formula & symmetry & method & S$_{11}$ + S$_{12}$ at 0 K [1/TPa] & elastic compliance S$_{13}$ at 0 K [1/TPa] & elastic compliance S$_{33}$ at 0 K [1/TPa] \\
\hline
WCoP2 & P63/mmc & r2SCAN meta-GGA & 2.49 & -0.86 & 2.95 \\